DFT results

r2SCAN predicts that Ni on the Si site at the (110) twin boundary in MnP-type NiSi (solute coverage of 1.47 nm⁻²) (remark: not checked against measurements) has an E_seg (best site, relative to the matching site in bulk NiSi, negative if bound) of -1.03 eV.